Q: What does LAK on r²SCAN geometries give for a Zn atom (bonded to 4 O; 3.82 Å from the defect) at interstitial H (charge -1; as a hydroxyl; nearest metals Ga at 2.3 Å, Zn at 2.4 Å, Ga at 2.5 Å, Ga at 2.5 Å and Zn at 2.7 Å) in non-crystalline Ga-Zn oxide of metal composition Ga:Zn = 2:1 (remark: such values missed their lab check; a learned potential made the glass; metals trap two of the electrons; includes a lasting rearrangement of the glass)?
A: The quadrupole coupling C_Q of ⁶⁷Zn is -5.0 MHz.

Q: What does DD-PBE0 on HSE06 geometries give for a Pt dopant on a Zr site in baddeleyite (zirconia) (charge +2, spin 1, about C1 symmetry, nucleus: Zr with 7 O at 2.06 to 2.26 Å, 4.33 Å from the atom with the most spin) (remark: not checked against measurements; a lower, rearranged state exists)?
A: The quadrupole coupling eQVzz/h of ⁹¹Zr is -28.7 MHz.

Task: estimate the LAK on r²SCAN geometries result for an O atom (bonded to 4 Zn; 3.17 Å from the defect) at an O vacancy (charge 0; the missing O was bonded to 1 In and 3 Zn; nearest metals Zn at 1.7 Å, Zn at 1.9 Å, Zn at 2.0 Å, In at 2.6 Å and Zn at 3.1 Å) in amorphous In-Zn oxide (In:Zn = 1:5) (remark: such values missed their lab check; a learned potential made the glass; it may ionize in a larger cell; the sign means little, as η is near 1).
Answer: quadrupole coupling C_Q of ¹⁷O -1.84 MHz

Task: estimate the PBE0-D3(BJ)//ωB97X-D3(BJ) result for the gas-phase dissociative ionization e⁻ + Zr(NMe2)3(O2CH) → Zr(NMe2)3 + O2CH⁺ (rearranged) + 2 e⁻ (remark: not checked against measurements).
Answer: thermochemical threshold energy at 0 K 13.10 eV

Task: estimate the r²SCAN+rVV10 result for CF2 on the unhydrogenated diamond(100) (2×1) surface with symmetric C–C dimers (undissociated, 0.99 molecules/nm²) (remark: a lower magnetic state wasn't used).
Answer: net Bader charge on the adsorbate -0.01 e and vacuum level shift on adsorption 0.08 eV

Task: estimate the r²SCAN+rVV10 result for a substrate-free GeO2 film (tetragonal rutile, P42/mnm) with (110) orientation and 4 layers of cations (2×1 cell, 3 O replaced by 2 N, done 1 times on each face per 36 Å²) (remark: not checked against measurements).
Answer: mean cation Bader charge in cation layer 1 (counted from the surface, mean of both faces) 2.34 e and mean cation Bader charge in cation layer 2 (counted from the surface, mean of both faces) 2.59 e

Task: estimate the r²SCAN+rVV10 result for wurtzite-type GaN with zinc substituted on 8.33% and hafnium on 8.33% of the cation sites (film orientation (0001), +2% biaxial strain, Ga40Zn4Hf4N48 simulation cell, one quasi-random structure) (remark: this method missed its lab check).
Answer: optical permittivity perpendicular to c 5.80 and optical permittivity along c 5.91

Q: What does DFT-PBEsol give for the band of the scissor of CH2 bonded to two C (mixed with the bend of CH bonded to two C and Ir; C-C stretch of CH bonded to two C and Ir; 5 modes per cell) at the reacting site after the step O-H* + Ir(EtCp)(cod) → O-Ir(cod)* + EtCpH (cod = 1,5-cyclooctadiene) on Q³ α-cristobalite SiO2(101) surface (4.9 SiOH nm⁻²) (A_cell = 1.6 nm²) (remark: not checked against measurements; another conformer than in r2SCAN+rVV10; the product may have lower forms; rough, from few k-points)?
A: The infrared intensity (per cell, summed over both in-plane directions) is 19 km/mol.